When a Si dangling bond (backed by three Si, a model of the Pb1 centre) with added CH3 near the interface of SiO2 on Si(001) (0.7 Å into the Si from interface 2) is calculated with r2SCAN (remark: one site in one model; the site was built around H, so may be tight; a lower structure may be missing; not checked against measurements), the passivation reaction energy (negative if exothermic) exchanging atoms with graphite and H2 molecules (Fermi level at mid-gap of Si) is -1.72 eV and the ΔE_rxn for passivation (CH₄ in, 1/2 H₂ out, EF at Si midgap, neg. = exothermic) is -0.48 eV.